Relaxed structures from a DFT study of interstitial Be at the threading edge (a-type) dislocation in GaN (P63mc)

They can include metastable forms and reference structures, such as a clean host or a free molecule. Learned potentials proposed many of the starting structures, and made any amorphous part.

The defect in the dipole's cell (BeGa340N340, charge +2), relaxed in r2SCAN:
681
Lattice="27.1075 0 -0.0001 1.6682 27.6389 -0.0003 0 0 10.3674" pbc="T T T"
Ga 19.44 0.193 0.003
Ga 22.802 0.192 0.002
Ga 16.027 0.366 0.003
Ga 26.214 0.363 0.003
Ga 2.516 0.551 0.001
Ga 12.638 0.554 -0.001
Ga 5.907 0.709 -0.001
Ga 9.26 0.713 -0.001
Ga 22.711 11.148 -0.001
Ga 19.639 11.18 -0.001
Ga 21.183 13.911 0.002
Ga 24.234 13.944 0.002
Ga 18.164 14.057 0
Ga 22.723 16.608 0.011
Ga 19.708 16.742 0.005
Ga 16.751 17.042 0.001
Ga 21.3 19.244 0.037
Ga 18.403 19.781 0.015
Ga 27.015 19.87 0.002
Ga 15.388 19.977 0.004
Ga 2.963 20.052 0
Ga 12.313 20.112 0
Ga 20.36 22.594 0.013
Ga 22.81 25.043 0.02
Ga 19.249 25.272 0.011
Ga 26.288 25.263 0.01
Ga 15.874 25.435 0.001
Ga 2.584 25.457 0.003
Ga 5.933 25.599 0
Ga 9.24 25.646 -0.001
Ga 12.541 25.587 -0.001
N 21.159 8.384 1.946
N 24.292 8.409 1.945
N 18.034 8.45 1.945
N 27.404 8.528 1.942
N 14.946 8.597 1.941
N 3.335 8.746 1.933
N 11.932 8.814 1.929
N 6.161 9.154 1.885
N 9.117 9.2 1.878
N 19.646 11.204 1.94
N 22.706 11.169 1.939
N 25.758 11.259 1.938
N 16.617 11.351 1.939
N 1.655 11.467 1.934
N 13.626 11.558 1.933
N 4.587 11.781 1.918
N 10.693 11.835 1.915
N 7.634 11.93 1.91
N 21.188 13.95 1.935
N 24.211 13.984 1.934
N 18.188 14.099 1.938
N 27.202 14.19 1.934
N 15.208 14.317 1.937
N 3.059 14.467 1.93
N 12.23 14.536 1.93
N 6.099 14.633 1.926
N 9.182 14.653 1.925
N 22.694 16.696 1.929
N 19.74 16.824 1.934
N 25.664 16.889 1.932
N 16.778 17.074 1.943
N 1.519 17.179 1.938
N 13.779 17.268 1.939
N 4.559 17.352 1.935
N 7.642 17.42 1.934
N 10.729 17.391 1.936
N 24.107 19.543 1.917
N 21.294 19.553 1.905
N 27.018 19.887 1.945
N 15.396 19.998 1.946
N 2.964 20.062 1.942
N 12.319 20.122 1.943
N 6.072 20.158 1.942
N 9.201 20.178 1.942
N 20.525 22.399 1.929
N 25.043 22.507 1.94
N 17.268 22.65 1.948
N 28.271 22.706 1.947
N 19.438 0.146 1.972
N 22.788 0.148 1.972
N 16.044 0.311 1.966
N 26.207 0.323 1.966
N 2.511 0.515 1.964
N 12.647 0.517 1.964
N 5.906 0.684 1.967
N 9.263 0.689 1.968
N 17.813 2.924 1.961
N 21.123 2.871 1.961
N 24.442 2.913 1.962
N 0.714 3.061 1.961
N 14.452 3.079 1.96
N 4.132 3.259 1.965
N 11.047 3.285 1.964
N 7.593 3.464 1.978
N 19.514 5.629 1.954
N 22.764 5.616 1.954
N 16.252 5.72 1.955
N 26.037 5.684 1.955
N 2.259 5.842 1.958
N 12.938 5.89 1.957
N 5.678 6.114 1.969
N 9.525 6.168 1.967
N 18.412 19.811 1.951
N 4.386 22.839 1.951
N 14.052 22.805 1.953
N 7.613 22.907 1.951
N 10.834 22.895 1.952
N 22.776 24.971 1.993
N 19.297 25.173 1.974
N 26.282 25.227 1.975
N 2.582 25.428 1.962
N 15.889 25.4 1.963
N 5.931 25.576 1.96
N 9.242 25.627 1.96
N 12.548 25.565 1.961
Be 21.233 21.062 2.122
Ga 19.459 2.018 2.592
Ga 22.787 2.016 2.592
Ga 16.096 2.164 2.591
Ga 26.166 2.164 2.593
Ga 2.464 2.352 2.594
Ga 12.704 2.362 2.592
Ga 5.892 2.541 2.597
Ga 9.289 2.55 2.595
Ga 21.135 4.721 2.589
Ga 17.861 4.776 2.588
Ga 24.415 4.76 2.589
Ga 0.632 4.896 2.59
Ga 14.551 4.921 2.587
Ga 4.024 5.092 2.595
Ga 11.165 5.125 2.591
Ga 7.581 5.326 2.631
Ga 19.575 7.471 2.59
Ga 22.734 7.457 2.59
Ga 25.89 7.522 2.59
Ga 16.436 7.561 2.589
Ga 1.905 7.663 2.591
Ga 13.342 7.713 2.588
Ga 4.934 7.876 2.59
Ga 10.342 7.923 2.586
Ga 21.167 10.214 2.592
Ga 24.261 10.239 2.591
Ga 18.086 10.284 2.591
Ga 15.049 10.437 2.588
Ga 27.328 10.361 2.589
Ga 3.23 10.581 2.584
Ga 12.058 10.65 2.581
Ga 6.147 10.946 2.582
Ga 9.143 10.982 2.579
Ga 19.647 13.021 2.593
Ga 22.711 12.983 2.593
Ga 25.768 13.08 2.59
Ga 16.628 13.182 2.589
Ga 1.663 13.299 2.585
Ga 13.644 13.396 2.584
Ga 4.624 13.59 2.585
Ga 10.675 13.64 2.584
Ga 7.645 13.724 2.583
Ga 21.185 15.742 2.601
Ga 24.243 15.782 2.593
Ga 18.174 15.914 2.592
Ga 27.236 16.01 2.59
Ga 15.207 16.151 2.589
Ga 3.092 16.289 2.588
Ga 6.119 16.446 2.586
Ga 12.216 16.356 2.587
Ga 9.177 16.466 2.586
Ga 22.725 18.456 2.611
Ga 19.737 18.609 2.604
Ga 25.686 18.682 2.599
Ga 16.817 18.902 2.599
Ga 1.504 19.007 2.593
Ga 13.81 19.097 2.591
Ga 4.548 19.176 2.589
Ga 7.641 19.244 2.587
Ga 10.741 19.216 2.588
Ga 18.72 21.613 2.609
Ga 26.787 21.705 2.601
Ga 15.588 21.821 2.59
Ga 2.825 21.886 2.59
Ga 6.02 21.987 2.587
Ga 9.217 22.008 2.587
Ga 12.408 21.951 2.588
Ga 20.971 24.246 2.602
Ga 24.637 24.302 2.614
Ga 17.507 24.478 2.595
Ga 28.057 24.524 2.595
Ga 14.165 24.639 2.59
Ga 4.298 24.669 2.59
Ga 7.598 24.743 2.589
Ga 10.874 24.732 2.589
Ga 22.781 26.894 2.598
Ga 19.367 27.041 2.59
Ga 26.215 27.069 2.597
Ga 15.959 27.243 2.592
Ga 2.522 27.26 2.594
Ga 5.91 27.417 2.592
Ga 12.584 27.411 2.591
Ga 9.251 27.474 2.591
Ga 7.653 8.444 2.71
Ga 23.996 21.211 2.754
N 21.136 4.732 4.547
N 17.865 4.787 4.547
N 24.413 4.776 4.547
N 0.625 4.918 4.548
N 14.559 4.938 4.546
N 19.579 7.471 4.537
N 22.732 7.459 4.537
N 25.883 7.523 4.535
N 16.447 7.555 4.533
N 1.888 7.657 4.529
N 13.366 7.699 4.526
N 4.904 7.852 4.518
N 10.382 7.893 4.513
N 7.66 8.149 4.504
N 21.167 10.21 4.533
N 24.263 10.234 4.532
N 18.083 10.274 4.532
N 27.334 10.349 4.529
N 15.046 10.419 4.528
N 3.24 10.564 4.523
N 12.053 10.631 4.52
N 6.165 10.902 4.499
N 9.132 10.942 4.495
N 19.639 13.011 4.529
N 22.714 12.978 4.529
N 25.782 13.067 4.526
N 16.616 13.165 4.528
N 1.679 13.283 4.525
N 13.633 13.377 4.526
N 4.641 13.567 4.516
N 10.663 13.619 4.515
N 7.648 13.704 4.51
N 21.177 15.733 4.527
N 24.255 15.77 4.521
N 18.163 15.9 4.526
N 27.24 16.003 4.527
N 15.203 16.136 4.531
N 3.102 16.273 4.526
N 12.209 16.341 4.526
N 6.124 16.433 4.523
N 9.175 16.454 4.523
N 22.7 18.43 4.506
N 19.762 18.607 4.514
N 25.63 18.701 4.527
N 16.85 18.896 4.539
N 1.482 18.997 4.535
N 13.823 19.086 4.536
N 4.54 19.168 4.533
N 7.641 19.238 4.532
N 10.745 19.208 4.533
N 23.551 21.302 4.535
N 18.873 21.605 4.547
N 15.638 21.816 4.55
N 2.789 21.888 4.547
N 6.01 21.991 4.543
N 9.221 22.011 4.543
N 12.427 21.951 4.545
N 19.458 2.032 4.556
N 22.788 2.033 4.557
N 16.097 2.187 4.552
N 26.164 2.191 4.554
N 2.462 2.382 4.556
N 12.707 2.386 4.556
N 5.894 2.562 4.565
N 9.29 2.567 4.565
N 4.019 5.119 4.556
N 11.173 5.147 4.554
N 7.589 5.335 4.589
N 26.67 21.703 4.558
N 20.967 24.234 4.555
N 24.605 24.314 4.579
N 17.529 24.474 4.561
N 28.036 24.534 4.559
N 14.179 24.647 4.554
N 4.289 24.685 4.553
N 10.88 24.743 4.551
N 7.597 24.756 4.55
N 22.777 26.9 4.57
N 19.368 27.068 4.555
N 26.208 27.092 4.561
N 2.516 27.286 4.556
N 15.966 27.261 4.556
N 5.91 27.44 4.557
N 12.588 27.429 4.557
N 9.253 27.492 4.556
Ga 19.439 0.191 5.188
Ga 22.801 0.191 5.188
Ga 16.029 0.362 5.186
Ga 26.215 0.364 5.187
Ga 2.516 0.551 5.185
Ga 12.638 0.553 5.184
Ga 5.907 0.709 5.183
Ga 9.26 0.712 5.183
Ga 21.126 2.897 5.181
Ga 24.449 2.944 5.181
Ga 17.81 2.955 5.181
Ga 0.717 3.096 5.181
Ga 14.447 3.115 5.179
Ga 4.134 3.296 5.181
Ga 11.043 3.322 5.178
Ga 7.592 3.476 5.181
Ga 19.516 5.64 5.178
Ga 22.765 5.628 5.178
Ga 16.254 5.732 5.174
Ga 26.037 5.699 5.176
Ga 2.255 5.857 5.172
Ga 12.941 5.903 5.167
Ga 5.681 6.14 5.167
Ga 9.516 6.202 5.162
Ga 18.034 8.439 5.179
Ga 21.159 8.377 5.18
Ga 24.294 8.401 5.18
Ga 27.405 8.515 5.179
Ga 14.949 8.579 5.177
Ga 3.332 8.726 5.177
Ga 11.941 8.79 5.173
Ga 6.199 9.097 5.156
Ga 9.092 9.145 5.151
Ga 22.71 11.15 5.184
Ga 19.639 11.181 5.183
Ga 25.772 11.237 5.181
Ga 16.604 11.324 5.18
Ga 1.671 11.444 5.177
Ga 13.614 11.531 5.175
Ga 4.613 11.75 5.17
Ga 10.673 11.805 5.169
Ga 7.638 11.903 5.167
Ga 21.183 13.913 5.19
Ga 24.231 13.951 5.186
Ga 18.166 14.06 5.185
Ga 27.226 14.167 5.181
Ga 15.186 14.286 5.18
Ga 3.085 14.441 5.177
Ga 12.209 14.51 5.177
Ga 6.111 14.613 5.174
Ga 9.175 14.634 5.174
Ga 22.716 16.625 5.195
Ga 19.71 16.753 5.199
Ga 25.682 16.876 5.188
Ga 16.754 17.042 5.189
Ga 1.541 17.155 5.183
Ga 13.76 17.244 5.183
Ga 4.571 17.335 5.18
Ga 7.644 17.408 5.178
Ga 10.719 17.375 5.18
Ga 24.069 19.573 5.195
Ga 18.415 19.781 5.211
Ga 27.007 19.869 5.189
Ga 15.394 19.977 5.192
Ga 2.96 20.051 5.185
Ga 12.315 20.112 5.184
Ga 6.071 20.153 5.182
Ga 9.199 20.173 5.181
Ga 24.923 22.49 5.203
Ga 17.275 22.657 5.211
Ga 28.234 22.706 5.187
Ga 4.377 22.848 5.184
Ga 14.055 22.812 5.187
Ga 7.611 22.916 5.182
Ga 10.834 22.903 5.183
Ga 22.802 25.037 5.207
Ga 19.256 25.261 5.204
Ga 26.29 25.264 5.196
Ga 15.875 25.434 5.19
Ga 2.584 25.457 5.188
Ga 5.933 25.599 5.184
Ga 9.24 25.646 5.183
Ga 12.541 25.587 5.184
Ga 20.384 22.579 5.329
Ga 21.283 19.247 5.378
N 16.036 0.326 7.149
N 2.509 0.512 7.147
N 12.646 0.517 7.148
N 17.812 2.928 7.145
N 21.124 2.874 7.145
N 24.442 2.913 7.145
N 0.713 3.059 7.145
N 14.449 3.085 7.143
N 4.132 3.258 7.149
N 11.046 3.285 7.148
N 19.514 5.63 7.138
N 22.765 5.616 7.138
N 16.251 5.721 7.139
N 26.037 5.684 7.139
N 2.259 5.841 7.142
N 12.937 5.892 7.14
N 18.034 8.45 7.128
N 21.159 8.384 7.129
N 24.293 8.408 7.128
N 27.405 8.527 7.126
N 14.945 8.597 7.125
N 3.335 8.745 7.117
N 11.931 8.814 7.112
N 6.161 9.154 7.069
N 9.117 9.2 7.062
N 19.645 11.201 7.123
N 22.707 11.167 7.123
N 16.615 11.348 7.122
N 25.76 11.256 7.121
N 1.655 11.467 7.117
N 13.625 11.558 7.117
N 4.587 11.781 7.101
N 10.692 11.835 7.098
N 7.634 11.93 7.094
N 21.187 13.943 7.12
N 24.217 13.975 7.117
N 18.183 14.093 7.122
N 27.202 14.192 7.119
N 15.206 14.316 7.121
N 3.059 14.468 7.114
N 12.229 14.536 7.113
N 6.098 14.633 7.109
N 9.181 14.653 7.109
N 22.708 16.665 7.11
N 19.725 16.808 7.124
N 25.663 16.895 7.12
N 16.773 17.074 7.129
N 1.52 17.18 7.122
N 13.776 17.268 7.123
N 4.558 17.352 7.119
N 7.641 17.421 7.118
N 10.728 17.391 7.119
N 24.094 19.556 7.109
N 18.407 19.812 7.134
N 27.01 19.885 7.126
N 15.394 19.995 7.13
N 2.959 20.061 7.126
N 12.318 20.121 7.127
N 6.069 20.158 7.125
N 9.2 20.178 7.126
N 28.234 22.693 7.139
N 4.375 22.836 7.136
N 14.06 22.8 7.139
N 7.61 22.906 7.135
N 10.836 22.894 7.136
N 2.576 25.422 7.147
N 15.89 25.398 7.149
N 5.929 25.574 7.144
N 9.241 25.626 7.144
N 12.548 25.563 7.145
N 19.437 0.157 7.156
N 22.787 0.15 7.157
N 26.204 0.319 7.15
N 5.906 0.683 7.151
N 9.263 0.688 7.151
N 7.592 3.463 7.162
N 5.678 6.114 7.153
N 9.524 6.168 7.15
N 21.295 19.524 7.169
N 20.503 22.467 7.151
N 24.946 22.475 7.155
N 17.298 22.628 7.154
N 22.77 24.987 7.178
N 19.278 25.219 7.161
N 26.271 25.216 7.159
Ga 18.883 21.611 7.745
Ga 19.459 2.023 7.775
Ga 22.788 2.017 7.775
Ga 16.092 2.172 7.774
Ga 26.165 2.161 7.776
Ga 2.463 2.35 7.778
Ga 12.703 2.362 7.776
Ga 5.892 2.54 7.78
Ga 9.289 2.549 7.779
Ga 21.136 4.723 7.773
Ga 17.861 4.778 7.772
Ga 24.416 4.76 7.773
Ga 0.632 4.894 7.774
Ga 14.549 4.924 7.771
Ga 4.024 5.091 7.779
Ga 11.165 5.125 7.775
Ga 7.581 5.326 7.814
Ga 19.575 7.471 7.774
Ga 22.735 7.457 7.774
Ga 25.891 7.521 7.774
Ga 16.435 7.561 7.773
Ga 1.906 7.662 7.774
Ga 13.341 7.713 7.772
Ga 4.934 7.876 7.774
Ga 10.341 7.923 7.769
Ga 21.167 10.214 7.775
Ga 24.261 10.238 7.774
Ga 18.085 10.283 7.774
Ga 15.047 10.436 7.771
Ga 27.329 10.36 7.773
Ga 3.23 10.581 7.768
Ga 12.057 10.65 7.765
Ga 6.147 10.946 7.765
Ga 9.142 10.982 7.763
Ga 19.644 13.019 7.775
Ga 22.713 12.982 7.775
Ga 25.772 13.075 7.773
Ga 16.625 13.179 7.772
Ga 1.663 13.3 7.769
Ga 13.643 13.396 7.768
Ga 4.624 13.59 7.768
Ga 10.674 13.64 7.767
Ga 7.645 13.724 7.767
Ga 21.182 15.742 7.775
Ga 24.249 15.774 7.776
Ga 18.169 15.912 7.773
Ga 27.235 16.015 7.772
Ga 15.205 16.152 7.772
Ga 3.092 16.29 7.771
Ga 6.118 16.446 7.77
Ga 12.214 16.356 7.771
Ga 9.176 16.466 7.769
Ga 22.696 18.447 7.767
Ga 19.768 18.634 7.768
Ga 25.663 18.7 7.78
Ga 16.831 18.911 7.777
Ga 1.495 19.01 7.775
Ga 13.811 19.097 7.773
Ga 4.544 19.177 7.772
Ga 7.64 19.244 7.771
Ga 10.74 19.216 7.771
Ga 26.716 21.692 7.778
Ga 15.616 21.819 7.767
Ga 2.804 21.883 7.771
Ga 6.014 21.986 7.77
Ga 9.217 22.008 7.77
Ga 12.414 21.951 7.77
Ga 20.95 24.219 7.764
Ga 24.61 24.297 7.793
Ga 17.521 24.466 7.766
Ga 28.047 24.516 7.778
Ga 14.169 24.636 7.772
Ga 4.294 24.667 7.774
Ga 7.596 24.742 7.773
Ga 10.875 24.731 7.772
Ga 22.776 26.895 7.778
Ga 19.36 27.059 7.773
Ga 26.209 27.063 7.779
Ga 15.96 27.241 7.774
Ga 2.519 27.256 7.777
Ga 5.909 27.416 7.775
Ga 12.584 27.41 7.774
Ga 9.251 27.473 7.775
Ga 7.652 8.443 7.894
Ga 23.731 21.222 7.908
N 19.459 2.034 9.741
N 22.789 2.034 9.74
N 16.096 2.19 9.737
N 26.164 2.191 9.737
N 2.462 2.382 9.74
N 12.707 2.386 9.739
N 5.894 2.562 9.749
N 9.29 2.568 9.748
N 21.136 4.732 9.731
N 17.865 4.788 9.73
N 24.413 4.776 9.731
N 0.626 4.918 9.731
N 14.559 4.939 9.73
N 4.019 5.119 9.74
N 11.173 5.148 9.738
N 19.579 7.471 9.721
N 22.732 7.459 9.721
N 25.883 7.522 9.718
N 16.447 7.555 9.717
N 1.889 7.656 9.712
N 13.366 7.699 9.71
N 4.904 7.852 9.702
N 10.382 7.893 9.697
N 7.66 8.149 9.688
N 21.167 10.209 9.717
N 24.264 10.233 9.716
N 18.083 10.273 9.716
N 27.335 10.347 9.712
N 15.045 10.418 9.712
N 3.241 10.563 9.707
N 12.053 10.631 9.704
N 6.165 10.901 9.683
N 9.132 10.942 9.678
N 19.638 13.01 9.713
N 22.715 12.976 9.713
N 25.785 13.063 9.71
N 16.614 13.163 9.712
N 1.68 13.282 9.709
N 13.632 13.376 9.71
N 4.642 13.567 9.7
N 10.662 13.618 9.698
N 7.648 13.704 9.694
N 21.179 15.731 9.71
N 24.263 15.76 9.707
N 18.158 15.895 9.712
N 27.244 16.002 9.71
N 15.201 16.135 9.715
N 3.103 16.273 9.71
N 12.208 16.34 9.71
N 6.124 16.433 9.706
N 9.175 16.453 9.706
N 22.746 18.399 9.689
N 19.736 18.592 9.707
N 25.644 18.7 9.711
N 16.844 18.896 9.723
N 1.487 18.997 9.718
N 13.819 19.085 9.72
N 4.542 19.168 9.716
N 7.641 19.238 9.716
N 10.744 19.208 9.717
N 18.865 21.598 9.734
N 26.664 21.697 9.735
N 15.632 21.814 9.732
N 2.788 21.887 9.729
N 6.01 21.991 9.726
N 9.22 22.011 9.726
N 12.425 21.951 9.728
N 17.53 24.478 9.743
N 28.034 24.534 9.743
N 14.179 24.648 9.737
N 4.288 24.685 9.736
N 10.88 24.743 9.734
N 7.597 24.756 9.734
N 19.366 27.078 9.744
N 26.207 27.091 9.744
N 2.516 27.286 9.74
N 15.966 27.263 9.739
N 5.91 27.44 9.74
N 12.587 27.429 9.74
N 9.253 27.492 9.74
N 7.589 5.335 9.772
N 23.499 21.3 9.762
N 20.962 24.261 9.753
N 24.601 24.312 9.762
N 22.778 26.902 9.755
Ga 9.516 6.202 10.346
Ga 6.199 9.097 10.34
Ga 9.092 9.145 10.334
Ga 21.127 2.898 10.365
Ga 24.449 2.945 10.365
Ga 17.81 2.956 10.364
Ga 0.717 3.096 10.365
Ga 14.446 3.116 10.363
Ga 4.134 3.296 10.364
Ga 11.043 3.322 10.362
Ga 7.592 3.476 10.365
Ga 19.516 5.64 10.361
Ga 22.766 5.628 10.362
Ga 16.254 5.732 10.358
Ga 26.037 5.699 10.36
Ga 2.255 5.857 10.355
Ga 12.941 5.903 10.351
Ga 5.681 6.14 10.351
Ga 18.034 8.439 10.363
Ga 21.159 8.377 10.364
Ga 24.294 8.401 10.364
Ga 27.405 8.514 10.363
Ga 14.948 8.579 10.361
Ga 3.332 8.725 10.361
Ga 11.94 8.79 10.357
Ga 25.773 11.235 10.366
Ga 16.603 11.322 10.364
Ga 1.672 11.443 10.36
Ga 13.614 11.531 10.359
Ga 4.614 11.75 10.354
Ga 10.673 11.805 10.353
Ga 7.638 11.903 10.351
Ga 27.227 14.166 10.363
Ga 15.185 14.285 10.363
Ga 3.086 14.441 10.36
Ga 12.209 14.509 10.36
Ga 6.111 14.613 10.358
Ga 9.175 14.634 10.358
Ga 25.686 16.874 10.365
Ga 1.543 17.155 10.365
Ga 13.759 17.243 10.366
Ga 4.572 17.336 10.363
Ga 7.644 17.408 10.362
Ga 10.719 17.375 10.363
Ga 24.09 19.576 10.362
Ga 6.072 20.154 10.365
Ga 9.199 20.173 10.365
Ga 24.922 22.478 10.355
Ga 17.265 22.658 10.359
Ga 28.231 22.705 10.36
Ga 4.377 22.848 10.365
Ga 14.052 22.812 10.366
Ga 7.61 22.916 10.365
Ga 10.833 22.903 10.365
